triclinic In4Au5Ge (P1) / r²SCAN / electrons per atom (filled shells, Au 5d): 9.6 / band centre from the Fermi level (filled shells, Au 5d): -4.89 eV / electrons per atom (filled shells, In 5s): 1.4 / band centre from the Fermi level (filled shells, In 5s): -5.19 eV / electrons per atom (filled shells, In 5p): 1.9 / band centre from the Fermi level (filled shells, In 5p): -3.86 eV
L12 RhMn3 (Pm-3m) / r²SCAN / electrons per atom (filled shells, Mn 3d): 5.6 / band centre from the Fermi level (filled shells, Mn 3d): -3.34 eV / electrons per atom (filled shells, Rh 4d): 8.5 / band centre from the Fermi level (filled shells, Rh 4d): -2.80 eV
cubic IrBiSe (P213) / r²SCAN / electrons per atom (filled shells, Se 4p): 4.4 / band centre from the valence band top (filled shells, Se 4p): -3.93 eV
TbPt2In (P63/mmc) / r²SCAN / electrons per atom (filled shells, Tb 5d): 2.1 / band centre from the Fermi level (filled shells, Tb 5d): -2.92 eV / electrons per atom (filled shells, Pt 5d): 9.0 / band centre from the Fermi level (filled shells, Pt 5d): -3.26 eV / electrons per atom (filled shells, In 5s): 1.2 / band centre from the Fermi level (filled shells, In 5s): -6.30 eV
orthorhombic IrRh4Y2B4 (Fmmm) / r²SCAN / electrons per atom (filled shells, B 2p): 2.4 / band centre from the Fermi level (filled shells, B 2p): -4.62 eV
monoclinic Sn4In3Te8 (C2/m) / r²SCAN+rVV10 / electrons per atom (filled shells, Te 5s): 1.7 / band centre from the Fermi level (filled shells, Te 5s): -11.37 eV / electrons per atom (filled shells, Te 5p): 4.3 / band centre from the Fermi level (filled shells, Te 5p): -2.90 eV
tetragonal InPd7As2Te2 (I4/mmm) / r²SCAN / electrons per atom (filled shells, Pd 4d): 9.2 / band centre from the Fermi level (filled shells, Pd 4d): -3.21 eV / electrons per atom (filled shells, In 5s): 1.2 / band centre from the Fermi level (filled shells, In 5s): -5.91 eV / electrons per atom (filled shells, In 5p): 2.0 / band centre from the Fermi level (filled shells, In 5p): -3.70 eV
Ba2MnNbO6 (C2/c) / r²SCAN+U / electrons per atom (filled shells, Ba 5p): 5.9 / band centre from the valence band top (filled shells, Ba 5p): -11.07 eV / electrons per atom (filled shells, Mn 3d): 4.9 / band centre from the valence band top (filled shells, Mn 3d): -3.76 eV / electrons per atom (filled shells, Nb 4d): 2.6 / band centre from the valence band top (filled shells, Nb 4d): -4.26 eV